DFT results

Crystal	Symmetry	Theory	Mixing energy relative to Ga$_4$Al$_2$AsSb$_5$ and In$_4$Al$_2$AsSb$_5$ in the C2 structure [meV atom⁻¹]
triclinic In$_3$GaAl$_2$AsSb$_5$	P1	DFT-PBEsol	1.149